First-principles data

Compound  Space group  System  Theory  ΔHf [eV/atom]
ordered NaBr0.5Cl0.5  R-3m  -  GGA-PBE  -1.71
NaMn2SbO6  C2/m  -  r²SCAN  -1.84
La2MoO6  C2/m  -  r²SCAN  -3.13
CmBO3  P2_1/c  -  r2SCAN+rVV10  -3.16
YFe5PS3  Pm  -  r²SCAN  -0.57
NbOsB  Pmma  -  GGA-PBE  -0.52
Cs2NaYBi2  Ibam  -  r2SCAN+rVV10  -0.78
Ba2CoNbO6  C2/c  -  r2SCAN+U  -2.77
Ba2PdMoO6  Fm-3m  -  GGA-PBE  -2.05
Li5AlS4  Pm  -  HSE  -1.40
Co4As9Te3  R3  -  GGA-PBE  -0.17
SrPd3B  Pm-3m  spin polarisation off  r²SCAN  -0.46